[PBEsol] LaCuRhGe2 (I-4m2): electronic density of states near the Fermi level (within about 0.2 eV) = 0.705 states/eV per atom, Hill-averaged shear modulus GH = 40.39 GPa, VRH-averaged elastic modulus E = 108.7 GPa, single-crystal elastic constant C11 = 175.6 GPa, single-crystal elastic constant C12 = 72.21 GPa, single-crystal elastic constant C13 = 101.2 GPa
[r2SCAN] Zr3RhPd2Al3 (P-62m): electronic density of states near the Fermi level (within about 0.2 eV) = 0.573 states/eV per atom
[rev-vdW-DF2] (11-20)-oriented Mg3Pd4Al2 surface (P-3m1, No. 164), 8.7 Å film (remark: doubtful): electronic density of states near the Fermi level (within about 0.2 eV) = 0.460 states/eV per atom
[PBEsol] Ta5Ru (P4/mmm, No. 123): electronic density of states near the Fermi level (within about 0.2 eV) = 0.711 states/eV per atom